{"compound": "U4Zn7Ga6", "space_group": "No. 229", "method": "DFT (PBE)", "atomic volume [Å3/atom]": 18.9}
{"compound": "La3Au3Sb4", "space_group": "No. 220", "system": "compare: mixture", "method": "RPBE", "V_0 (RPBE) [Å3/atom]": 27.58, "RPBE formation energy [eV atom⁻¹]": -0.946}
{"compound": "CaIn2Sb2", "space_group": "No. 194", "method": "HSE06 hybrid DFT", "calculated E_gap [eV]": 0.00}
{"compound": "NaLiSiH6", "space_group": "P-31c", "method": "r2SCAN meta-GGA", "magnetic moment per atom [μ_B/atom]": 0.00}